First-principles data

At the GGA-PBEsol level, the (11-20) surface of In5PAs3Sb in R3m (8.7 Å film) shows a computed lowest direct bandgap of 0.865 eV. At the HSE06@PBE level, a (11-20)-oriented film of YAlO₃ (yttrium monoaluminate) (thickness ≈ 11 Å, indices referred to the ordered cell, S substituted for the outermost O) shows a computed lowest direct bandgap of 4.596 eV. At the HSE06@PBE level, the (11-20) surface of Zn2SSe in P3m1 (5.9 Å film) shows a computed lowest direct bandgap of 3.454 eV. According to HSE06@PBE, a tetragonal Zn₄Se₂TeS(100) slab in I-42m (t_film = 8.5 Å) has a computed lowest direct bandgap of 1.331 eV.